First-principles data

At the r²SCAN+rVV10 level, single-layer SnSe₂ stacked on polar single-layer Al₂Se₃ with the α-In₂Se₃ structure (cells: 1×1 on 1×1, polar layer: strained to match, dipole toward SnSe₂, fourfold side at the interface) (remark: not checked against measurements; rough, as the gap is nearly or fully closed) shows a valence band offset (SnSe2's edge minus the polar layer's) of -1.098 eV, a valence band edge of SnSe2 relative to the vacuum below the polar layer of -8.087 eV, a conduction band offset (SnSe2's edge minus the polar layer's) of -2.057 eV and a conduction band edge of SnSe2 relative to the vacuum below the polar layer of -6.958 eV.